amorphous phase of InGaZnO₄ (3 K/ps quench), O atom (neighbours Ga at 1.84 Å (which has 4 O), Zn at 1.94 Å (4 O), In at 2.09 Å (5 O); 2.54 Å from the defect) at interstitial H (charge 0; as H on metal; nearest metals Zn at 1.8 Å, Ga at 2.7 Å, Zn at 2.8 Å, Ga at 3.1 Å and Ga at 3.2 Å)
functional: DFT-r2SCAN
remark: a learned potential made the glass; this form is never the stable one in HSE06
¹⁷O isotropic hyperfine coupling constant: -40.6 MHz
smallest-magnitude principal value of the ¹⁷O hyperfine tensor: -31.9 MHz
principal ¹⁷O hyperfine coupling constant of intermediate magnitude: -32.0 MHz
largest-magnitude principal value of the ¹⁷O hyperfine tensor: -58.0 MHz

amorphous In-Ga mixed oxide with a molar In-to-Ga ratio of 1:5, O atom (neighbours Ga at 1.85 Å (which has 3 O), Ga at 1.93 Å (4 O), Ga at 2.04 Å (5 O); 2.67 Å from the defect) at an O vacancy (charge +1; the missing O was bonded to 3 Ga; nearest metals Ga at 1.7 Å, Ga at 1.8 Å, Ga at 2.3 Å, Ga at 2.7 Å and Ga at 3.4 Å)
functional: DFT-r2SCAN
remark: not checked against measurements; a learned potential made the glass; the structure isn't a minimum in HSE06; this form is never the stable one in HSE06
¹⁷O isotropic hyperfine coupling constant: -62.0 MHz
smallest-magnitude principal value of the ¹⁷O hyperfine tensor: -45.1 MHz
principal ¹⁷O hyperfine coupling constant of intermediate magnitude: -46.3 MHz
largest-magnitude principal value of the ¹⁷O hyperfine tensor: -94.6 MHz

amorphous In-Zn oxide (In:Zn = 2:1), O atom (neighbours In at 2.14 Å (which has 4 O), In at 2.16 Å (5 O), In at 2.24 Å (5 O), In at 2.43 Å (6 O); 3.0 Å from the defect) at an O vacancy (charge +1; the missing O was bonded to 3 In; nearest metals In at 1.8 Å, In at 2.3 Å, In at 3.4 Å, In at 3.6 Å and In at 3.7 Å)
functional: HSE06 on r2SCAN geometries
remark: not checked against measurements; a learned potential made the glass; it may ionize in a larger cell; this form is never the stable one in HSE06
¹⁷O isotropic hyperfine coupling constant: -65.1 MHz
smallest-magnitude principal value of the ¹⁷O hyperfine tensor: -52.6 MHz
principal ¹⁷O hyperfine coupling constant of intermediate magnitude: -53.0 MHz
largest-magnitude principal value of the ¹⁷O hyperfine tensor: -89.5 MHz

amorphous Ga₂O₃ (a-Ga₂O₃), O atom (neighbours Ga at 1.90 Å (which has 5 O), Ga at 2.00 Å (5 O), Ga at 2.09 Å (5 O), Ga at 2.16 Å (4 O); 2.52 Å from the defect) at an O vacancy holding one H (charge 0; as H on metal; the missing O was bonded to 3 Ga; nearest metals Ga at 1.9 Å, Ga at 2.0 Å, Ga at 2.4 Å, Ga at 3.4 Å and Ga at 3.6 Å)
functional: HSE06 on r2SCAN geometries
remark: not checked against measurements; a learned potential made the glass; it may ionize in a larger cell; this form is never the stable one in HSE06
¹⁷O isotropic hyperfine coupling constant: -79.0 MHz
smallest-magnitude principal value of the ¹⁷O hyperfine tensor: -70.5 MHz
principal ¹⁷O hyperfine coupling constant of intermediate magnitude: -70.7 MHz
largest-magnitude principal value of the ¹⁷O hyperfine tensor: -95.8 MHz

amorphous Ga-Zn mixed oxide with a molar Ga-to-Zn ratio of 2:1, O atom (neighbours Ga at 1.84 Å (which has 4 O), Ga at 1.89 Å (3 O), Ga at 2.06 Å (5 O); 2.91 Å from the defect) at an O vacancy (charge +1; the missing O was bonded to 2 Ga and 1 Zn; nearest metals Zn at 1.6 Å, Ga at 1.7 Å, Ga at 2.7 Å, Ga at 3.2 Å and Ga at 3.5 Å)
functional: DFT-r2SCAN
remark: not checked against measurements; a learned potential made the glass; this form is never the stable one in HSE06
¹⁷O isotropic hyperfine coupling constant: -28.9 MHz
smallest-magnitude principal value of the ¹⁷O hyperfine tensor: -10.8 MHz
principal ¹⁷O hyperfine coupling constant of intermediate magnitude: -11.4 MHz
largest-magnitude principal value of the ¹⁷O hyperfine tensor: -64.6 MHz

amorphous In-Ga-Zn oxide (In:Ga:Zn = 1:1:4), O atom (neighbours Ga at 1.82 Å (which has 3 O), In at 2.07 Å (5 O), Zn at 2.11 Å (4 O); 4.0 Å from the defect) at an O vacancy holding one H (charge 0; as H on metal; the missing O was bonded to 2 Ga and 2 Zn; nearest metals Zn at 1.4 Å, Ga at 1.9 Å, Ga at 2.3 Å, Zn at 2.6 Å and Zn at 3.0 Å)
functional: HSE06 on r2SCAN geometries
remark: not checked against measurements; a learned potential made the glass; this form is never the stable one in HSE06
¹⁷O isotropic hyperfine coupling constant: -38.8 MHz
smallest-magnitude principal value of the ¹⁷O hyperfine tensor: -15.7 MHz
principal ¹⁷O hyperfine coupling constant of intermediate magnitude: -16.6 MHz
largest-magnitude principal value of the ¹⁷O hyperfine tensor: -84.1 MHz

amorphous In-Zn mixed oxide with a molar In-to-Zn ratio of 1:3, O atom (neighbours Zn at 1.90 Å (which has 3 O), Zn at 1.96 Å (4 O), Zn at 2.07 Å (4 O), In at 2.23 Å (6 O); 2.18 Å from the defect) at an O vacancy (charge +1; the missing O was bonded to 1 In and 3 Zn; nearest metals Zn at 1.9 Å, Zn at 2.0 Å, Zn at 2.1 Å, In at 2.2 Å and Zn at 3.1 Å)
functional: DFT-r2SCAN
remark: not checked against measurements; a learned potential made the glass; it may ionize in a larger cell; this form is never the stable one in HSE06
¹⁷O isotropic hyperfine coupling constant: -38.7 MHz
smallest-magnitude principal value of the ¹⁷O hyperfine tensor: -28.7 MHz
principal ¹⁷O hyperfine coupling constant of intermediate magnitude: -29.3 MHz
largest-magnitude principal value of the ¹⁷O hyperfine tensor: -58.1 MHz

amorphous In-Ga mixed oxide with a molar In-to-Ga ratio of 2:1, O atom (neighbours In at 2.14 Å (which has 3 O), In at 2.17 Å (6 O), In at 2.18 Å (5 O), In at 2.41 Å (6 O); 2.83 Å from the defect) at an O vacancy holding one H (charge 0; as H on metal; the missing O was bonded to 2 In and 2 Ga; nearest metals Ga at 1.9 Å, Ga at 2.1 Å, In at 2.2 Å, In at 2.6 Å and Ga at 3.4 Å)
functional: HSE06 on r2SCAN geometries
remark: not checked against measurements; a learned potential made the glass; it may ionize in a larger cell; this form is never the stable one in HSE06
¹⁷O isotropic hyperfine coupling constant: -90.0 MHz
smallest-magnitude principal value of the ¹⁷O hyperfine tensor: -75.0 MHz
principal ¹⁷O hyperfine coupling constant of intermediate magnitude: -75.0 MHz
largest-magnitude principal value of the ¹⁷O hyperfine tensor: -120 MHz

amorphous Ga-Zn mixed oxide with a molar Ga-to-Zn ratio of 5:1, O atom (neighbours Ga at 1.86 Å (which has 4 O), Ga at 1.90 Å (4 O), Ga at 2.08 Å (5 O); 1.71 Å from the defect) at an O vacancy (charge +1; the missing O was bonded to 2 Ga and 1 Zn; nearest metals Ga at 1.7 Å, Ga at 2.5 Å, Zn at 2.8 Å, Ga at 3.4 Å and Ga at 3.6 Å)
functional: HSE06 on r2SCAN geometries
remark: not checked against measurements; a learned potential made the glass; it may ionize in a larger cell; this form is never the stable one in HSE06
¹⁷O isotropic hyperfine coupling constant: -144 MHz
smallest-magnitude principal value of the ¹⁷O hyperfine tensor: -135 MHz
principal ¹⁷O hyperfine coupling constant of intermediate magnitude: -135 MHz
largest-magnitude principal value of the ¹⁷O hyperfine tensor: -162 MHz

amorphous indium gallium zinc oxide with an atomic ratio of In:Ga:Zn = 1:2:1, O atom (neighbours Ga at 1.82 Å (which has 4 O), In at 2.21 Å (4 O), In at 2.24 Å (6 O); 4.9 Å from the defect) at an O vacancy holding one H (charge 0; as H on metal; the missing O was bonded to 1 In and 2 Ga; nearest metals Ga at 1.9 Å, Ga at 1.9 Å, Zn at 3.0 Å, Ga at 3.1 Å and Ga at 3.2 Å)
functional: LAK on r2SCAN geometries
remark: not checked against measurements; a learned potential made the glass; this form is never the stable one in HSE06
¹⁷O isotropic hyperfine coupling constant: -61.9 MHz
smallest-magnitude principal value of the ¹⁷O hyperfine tensor: -52.7 MHz
principal ¹⁷O hyperfine coupling constant of intermediate magnitude: -53.0 MHz
largest-magnitude principal value of the ¹⁷O hyperfine tensor: -80.1 MHz

amorphous indium gallium zinc oxide with an atomic ratio of In:Ga:Zn = 1:3:2, O atom (neighbours Ga at 1.88 Å (which has 4 O), Zn at 1.95 Å (4 O), Zn at 2.13 Å (5 O), Zn at 2.25 Å (5 O); 2.31 Å from the defect) at interstitial H (charge 0; as H on metal; nearest metals Zn at 1.7 Å, Ga at 2.8 Å, Ga at 2.8 Å, Zn at 3.0 Å and Zn at 3.1 Å)
functional: LAK on r2SCAN geometries
remark: a learned potential made the glass; the structure isn't a minimum in HSE06; this form is never the stable one in HSE06
¹⁷O isotropic hyperfine coupling constant: -64.0 MHz
smallest-magnitude principal value of the ¹⁷O hyperfine tensor: -36.0 MHz
principal ¹⁷O hyperfine coupling constant of intermediate magnitude: -36.0 MHz
largest-magnitude principal value of the ¹⁷O hyperfine tensor: -119 MHz

amorphous indium gallium zinc oxide with an atomic ratio of In:Ga:Zn = 3:1:1, O atom (neighbours Ga at 1.83 Å (which has 4 O), Zn at 2.05 Å (4 O), In at 2.15 Å (6 O); H at 2.27 Å; 2.27 Å from the defect) at interstitial H (charge 0; as H on metal; nearest metals In at 1.9 Å, Ga at 2.0 Å, Zn at 2.4 Å, In at 3.5 Å and Zn at 3.6 Å)
functional: LAK on r2SCAN geometries
remark: a learned potential made the glass; the structure isn't a minimum in HSE06; this form is never the stable one in HSE06
¹⁷O isotropic hyperfine coupling constant: -21.6 MHz
smallest-magnitude principal value of the ¹⁷O hyperfine tensor: -8.7 MHz
principal ¹⁷O hyperfine coupling constant of intermediate magnitude: -9.3 MHz
largest-magnitude principal value of the ¹⁷O hyperfine tensor: -46.9 MHz

amorphous In-Ga mixed oxide with a molar In-to-Ga ratio of 1:2, O atom (neighbours Ga at 2.07 Å (which has 5 O), In at 2.19 Å (5 O), In at 2.24 Å (6 O), In at 2.57 Å (6 O); 1.59 Å from the defect) at an O vacancy (charge +1; the missing O was bonded to 1 In and 2 Ga; nearest metals Ga at 1.7 Å, In at 1.9 Å, Ga at 2.3 Å, In at 2.7 Å and Ga at 3.5 Å)
functional: LAK on r2SCAN geometries
remark: not checked against measurements; a learned potential made the glass; this form is never the stable one in HSE06
¹⁷O isotropic hyperfine coupling constant: -109 MHz
smallest-magnitude principal value of the ¹⁷O hyperfine tensor: -96.0 MHz
principal ¹⁷O hyperfine coupling constant of intermediate magnitude: -97.0 MHz
largest-magnitude principal value of the ¹⁷O hyperfine tensor: -133 MHz

amorphous In-Zn mixed oxide with a molar In-to-Zn ratio of 1:1, O atom (neighbours Zn at 2.11 Å (which has 4 O), In at 2.12 Å (5 O), In at 2.15 Å (5 O), In at 2.22 Å (6 O); 3.47 Å from the defect) at an O vacancy (charge +1; the missing O was bonded to 3 In and 1 Zn; nearest metals Zn at 1.8 Å, In at 2.1 Å, In at 2.1 Å, In at 2.9 Å and In at 3.1 Å)
functional: DFT-r2SCAN
remark: not checked against measurements; a learned potential made the glass; it may ionize in a larger cell; this form is never the stable one in HSE06
¹⁷O isotropic hyperfine coupling constant: -43.6 MHz
smallest-magnitude principal value of the ¹⁷O hyperfine tensor: -34.5 MHz
principal ¹⁷O hyperfine coupling constant of intermediate magnitude: -34.6 MHz
largest-magnitude principal value of the ¹⁷O hyperfine tensor: -61.7 MHz

amorphous indium gallium zinc oxide with an atomic ratio of In:Ga:Zn = 3:1:2, O atom (neighbours Zn at 2.06 Å (which has 4 O), In at 2.09 Å (6 O), In at 2.22 Å (5 O), In at 2.29 Å (7 O); 3.32 Å from the defect) at an O vacancy (charge +1; the missing O was bonded to 1 In and 2 Zn; nearest metals In at 2.0 Å, Zn at 2.1 Å, Zn at 2.2 Å, In at 3.3 Å and Ga at 3.5 Å)
functional: DFT-r2SCAN
remark: not checked against measurements; a learned potential made the glass; this form is never the stable one in HSE06
¹⁷O isotropic hyperfine coupling constant: -28.4 MHz
smallest-magnitude principal value of the ¹⁷O hyperfine tensor: -20.3 MHz
principal ¹⁷O hyperfine coupling constant of intermediate magnitude: -20.5 MHz
largest-magnitude principal value of the ¹⁷O hyperfine tensor: -44.3 MHz

amorphous In-Zn mixed oxide with a molar In-to-Zn ratio of 1:2, O atom (neighbours Zn at 1.93 Å (which has 4 O), Zn at 1.93 Å (3 O), Zn at 1.95 Å (4 O), Zn at 2.06 Å (4 O); 3.12 Å from the defect) at an O vacancy (charge +1; the missing O was bonded to 1 In and 2 Zn; nearest metals Zn at 1.9 Å, Zn at 1.9 Å, In at 2.1 Å, Zn at 3.3 Å and Zn at 3.4 Å)
functional: LAK on r2SCAN geometries
remark: not checked against measurements; a learned potential made the glass; this form is never the stable one in HSE06
¹⁷O isotropic hyperfine coupling constant: -31.4 MHz
smallest-magnitude principal value of the ¹⁷O hyperfine tensor: -21.9 MHz
principal ¹⁷O hyperfine coupling constant of intermediate magnitude: -22.0 MHz
largest-magnitude principal value of the ¹⁷O hyperfine tensor: -50.2 MHz

amorphous indium gallium zinc oxide with an atomic ratio of In:Ga:Zn = 1:1:2, O atom (neighbours Ga at 1.83 Å (which has 3 O), Ga at 1.84 Å (4 O), Zn at 2.05 Å (4 O); 3.64 Å from the defect) at an O vacancy (charge +1; the missing O was bonded to 1 In, 1 Ga and 2 Zn; nearest metals Zn at 2.2 Å, Ga at 2.3 Å, In at 2.5 Å, Zn at 2.7 Å and Zn at 2.9 Å)
functional: LAK on r2SCAN geometries
remark: not checked against measurements; a learned potential made the glass; this form is never the stable one in HSE06
¹⁷O isotropic hyperfine coupling constant: -65.2 MHz
smallest-magnitude principal value of the ¹⁷O hyperfine tensor: -49.5 MHz
principal ¹⁷O hyperfine coupling constant of intermediate magnitude: -49.7 MHz
largest-magnitude principal value of the ¹⁷O hyperfine tensor: -96.4 MHz

amorphous indium gallium zinc oxide with an atomic ratio of In:Ga:Zn = 1:4:1, O atom (neighbours Ga at 1.82 Å (which has 4 O), Ga at 1.85 Å (4 O), Zn at 2.05 Å (5 O); 2.32 Å from the defect) at interstitial H (charge 0; as H on metal; nearest metals Zn at 1.7 Å, Ga at 2.1 Å, Ga at 2.6 Å, Ga at 2.7 Å and Ga at 3.1 Å)
functional: LAK on r2SCAN geometries
remark: a learned potential made the glass; this form is never the stable one in HSE06
¹⁷O isotropic hyperfine coupling constant: -44.3 MHz
smallest-magnitude principal value of the ¹⁷O hyperfine tensor: -28.3 MHz
principal ¹⁷O hyperfine coupling constant of intermediate magnitude: -28.6 MHz
largest-magnitude principal value of the ¹⁷O hyperfine tensor: -76.1 MHz

amorphous In-Ga-Zn oxide (In:Ga:Zn = 1:3:6), O atom (neighbours Zn at 1.86 Å (which has 4 O), Zn at 1.89 Å (3 O), Zn at 1.90 Å (4 O); 2.72 Å from the defect) at an O vacancy holding one H (charge 0; as H on metal; the missing O was bonded to 4 Zn; nearest metals Zn at 2.0 Å, Zn at 2.0 Å, Zn at 2.0 Å, Zn at 2.2 Å and Zn at 3.2 Å)
functional: DFT-r2SCAN
remark: not checked against measurements; a learned potential made the glass; it may ionize in a larger cell; this form is never the stable one in HSE06
¹⁷O isotropic hyperfine coupling constant: -35.9 MHz
smallest-magnitude principal value of the ¹⁷O hyperfine tensor: -26.8 MHz
principal ¹⁷O hyperfine coupling constant of intermediate magnitude: -27.3 MHz
largest-magnitude principal value of the ¹⁷O hyperfine tensor: -53.5 MHz

amorphous Ga-Zn mixed oxide with a molar Ga-to-Zn ratio of 1:5, O atom (neighbours Ga at 1.83 Å (which has 3 O), Zn at 1.99 Å (4 O), Zn at 2.17 Å (5 O), Zn at 2.29 Å (5 O); 2.86 Å from the defect) at an O vacancy (charge +1; the missing O was bonded to 1 Ga and 3 Zn; nearest metals Ga at 1.5 Å, Zn at 1.9 Å, Zn at 2.2 Å, Zn at 2.3 Å and Zn at 3.4 Å)
functional: LAK on r2SCAN geometries
remark: not checked against measurements; a learned potential made the glass; this form is never the stable one in HSE06
¹⁷O isotropic hyperfine coupling constant: -37.9 MHz
smallest-magnitude principal value of the ¹⁷O hyperfine tensor: -24.5 MHz
principal ¹⁷O hyperfine coupling constant of intermediate magnitude: -24.9 MHz
largest-magnitude principal value of the ¹⁷O hyperfine tensor: -64.3 MHz

amorphous indium gallium zinc oxide with an atomic ratio of In:Ga:Zn = 2:1:1, O atom (neighbours Zn at 1.89 Å (which has 3 O), Zn at 2.01 Å (4 O), In at 2.11 Å (5 O), In at 2.27 Å (6 O); 2.7 Å from the defect) at an O vacancy (charge +1; the missing O was bonded to 2 In and 2 Zn; nearest metals Zn at 2.2 Å, In at 2.2 Å, In at 2.3 Å, Zn at 2.5 Å and Zn at 3.5 Å)
functional: LAK on r2SCAN geometries
remark: not checked against measurements; a learned potential made the glass; it may ionize in a larger cell; this form is never the stable one in HSE06
¹⁷O isotropic hyperfine coupling constant: -58.1 MHz
smallest-magnitude principal value of the ¹⁷O hyperfine tensor: -51.3 MHz
principal ¹⁷O hyperfine coupling constant of intermediate magnitude: -51.4 MHz
largest-magnitude principal value of the ¹⁷O hyperfine tensor: -71.6 MHz

amorphous indium gallium zinc oxide with an atomic ratio of In:Ga:Zn = 5:1:3, O atom (neighbours Ga at 1.83 Å (which has 3 O), Zn at 1.95 Å (4 O), In at 2.16 Å (6 O); 2.6 Å from the defect) at an O vacancy (charge +1; the missing O was bonded to 1 In, 1 Ga and 1 Zn; nearest metals Ga at 1.6 Å, Zn at 1.7 Å, In at 2.3 Å, Zn at 3.4 Å and In at 3.5 Å)
functional: HSE06 on r2SCAN geometries
remark: not checked against measurements; a learned potential made the glass; it may ionize in a larger cell; this form is never the stable one in HSE06
¹⁷O isotropic hyperfine coupling constant: -46.4 MHz
smallest-magnitude principal value of the ¹⁷O hyperfine tensor: -35.7 MHz
principal ¹⁷O hyperfine coupling constant of intermediate magnitude: -36.2 MHz
largest-magnitude principal value of the ¹⁷O hyperfine tensor: -67.2 MHz

amorphous Ga-Zn mixed oxide with a molar Ga-to-Zn ratio of 1:1, O atom (neighbours Ga at 1.85 Å (which has 4 O), Zn at 1.93 Å (3 O), Zn at 2.07 Å (4 O), Zn at 2.14 Å (4 O); 2.88 Å from the defect) at interstitial H (charge 0; as H on metal; nearest metals Zn at 1.7 Å, Zn at 1.9 Å, Ga at 3.1 Å, Zn at 3.4 Å and Ga at 3.6 Å)
functional: DFT-r2SCAN
remark: a learned potential made the glass; the structure isn't a minimum in HSE06; this form is never the stable one in HSE06
¹⁷O isotropic hyperfine coupling constant: -13.5 MHz
smallest-magnitude principal value of the ¹⁷O hyperfine tensor: -3.5 MHz
principal ¹⁷O hyperfine coupling constant of intermediate magnitude: -3.7 MHz
largest-magnitude principal value of the ¹⁷O hyperfine tensor: -33.2 MHz

amorphous indium gallium zinc oxide with an atomic ratio of In:Ga:Zn = 2:3:1, O atom (neighbours Zn at 1.85 Å (which has 3 O), In at 2.06 Å (4 O), In at 2.10 Å (6 O); 3.24 Å from the defect) at an O vacancy holding one H (charge 0; as H on metal; the missing O was bonded to 1 In and 2 Ga; nearest metals In at 2.0 Å, Zn at 2.2 Å, In at 3.1 Å, Ga at 3.2 Å and Ga at 3.2 Å)
functional: DFT-r2SCAN
remark: not checked against measurements; a learned potential made the glass; this form is never the stable one in HSE06
¹⁷O isotropic hyperfine coupling constant: -64.2 MHz
smallest-magnitude principal value of the ¹⁷O hyperfine tensor: -54.1 MHz
principal ¹⁷O hyperfine coupling constant of intermediate magnitude: -54.4 MHz
largest-magnitude principal value of the ¹⁷O hyperfine tensor: -84.1 MHz

amorphous indium gallium zinc oxide with an atomic ratio of In:Ga:Zn = 4:1:1, O atom (neighbours Ga at 1.80 Å (which has 3 O), Zn at 1.95 Å (4 O), In at 2.19 Å (6 O); 1.92 Å from the defect) at an O vacancy holding one H (charge 0; as H on metal; the missing O was bonded to 2 In, 1 Ga and 1 Zn; nearest metals Zn at 2.0 Å, In at 2.3 Å, In at 2.3 Å, Ga at 2.3 Å and Ga at 3.3 Å)
functional: LAK on r2SCAN geometries
remark: not checked against measurements; a learned potential made the glass; it may ionize in a larger cell; this form is never the stable one in HSE06
¹⁷O isotropic hyperfine coupling constant: -52.5 MHz
smallest-magnitude principal value of the ¹⁷O hyperfine tensor: -40.5 MHz
principal ¹⁷O hyperfine coupling constant of intermediate magnitude: -40.9 MHz
largest-magnitude principal value of the ¹⁷O hyperfine tensor: -76.1 MHz

amorphous indium gallium zinc oxide with an atomic ratio of In:Ga:Zn = 10:1:1, O atom (neighbours In at 2.11 Å (which has 4 O), In at 2.18 Å (6 O), In at 2.24 Å (6 O), In at 2.49 Å (7 O); 3.71 Å from the defect) at an O vacancy (charge +1; the missing O was bonded to 4 In; nearest metals In at 2.2 Å, In at 2.3 Å, In at 2.4 Å and In at 2.7 Å)
functional: DFT-r2SCAN
remark: not checked against measurements; a learned potential made the glass; it may ionize in a larger cell; this form is never the stable one in HSE06
¹⁷O isotropic hyperfine coupling constant: -23.2 MHz
smallest-magnitude principal value of the ¹⁷O hyperfine tensor: -17.1 MHz
principal ¹⁷O hyperfine coupling constant of intermediate magnitude: -17.2 MHz
largest-magnitude principal value of the ¹⁷O hyperfine tensor: -35.3 MHz

amorphous indium gallium zinc oxide with an atomic ratio of In:Ga:Zn = 4:2:3, O atom (neighbours Zn at 1.98 Å (which has 4 O), In at 2.06 Å (4 O), In at 2.18 Å (6 O), In at 2.20 Å (6 O); 3.22 Å from the defect) at an O vacancy (charge +1; the missing O was bonded to 3 In and 1 Zn; nearest metals Zn at 2.0 Å, In at 2.1 Å, In at 2.5 Å, In at 3.0 Å and Zn at 3.6 Å)
functional: HSE06 on r2SCAN geometries
remark: not checked against measurements; a learned potential made the glass; it may ionize in a larger cell; this form is never the stable one in HSE06
¹⁷O isotropic hyperfine coupling constant: -39.1 MHz
smallest-magnitude principal value of the ¹⁷O hyperfine tensor: -31.9 MHz
principal ¹⁷O hyperfine coupling constant of intermediate magnitude: -32.0 MHz
largest-magnitude principal value of the ¹⁷O hyperfine tensor: -53.4 MHz

amorphous In-Zn mixed oxide with a molar In-to-Zn ratio of 1:5, O atom (neighbours Zn at 1.88 Å (which has 3 O), Zn at 1.95 Å (4 O), Zn at 1.97 Å (4 O); 2.62 Å from the defect) at interstitial H (charge 0; as H on metal; nearest metals Zn at 1.7 Å, Zn at 1.7 Å, Zn at 2.4 Å, Zn at 2.5 Å and Zn at 2.9 Å)
functional: HSE06 on r2SCAN geometries
remark: a learned potential made the glass; the structure isn't a minimum in HSE06; this form is never the stable one in HSE06
¹⁷O isotropic hyperfine coupling constant: -12.0 MHz
smallest-magnitude principal value of the ¹⁷O hyperfine tensor: 2.8 MHz
principal ¹⁷O hyperfine coupling constant of intermediate magnitude: 3.2 MHz
largest-magnitude principal value of the ¹⁷O hyperfine tensor: -41.9 MHz

amorphous indium gallium zinc oxide with an atomic ratio of In:Ga:Zn = 3:2:1, O atom (neighbours In at 2.10 Å (which has 5 O), In at 2.12 Å (5 O), In at 2.24 Å (6 O), In at 2.49 Å (5 O); 2.94 Å from the defect) at an O vacancy (charge +1; the missing O was bonded to 3 In; nearest metals In at 2.1 Å, In at 2.4 Å, In at 3.2 Å, In at 3.3 Å and Ga at 3.5 Å)
functional: HSE06 on r2SCAN geometries
remark: not checked against measurements; a learned potential made the glass; it may ionize in a larger cell; this form is never the stable one in HSE06
¹⁷O isotropic hyperfine coupling constant: -98.0 MHz
smallest-magnitude principal value of the ¹⁷O hyperfine tensor: -93.0 MHz
principal ¹⁷O hyperfine coupling constant of intermediate magnitude: -94.0 MHz
largest-magnitude principal value of the ¹⁷O hyperfine tensor: -108 MHz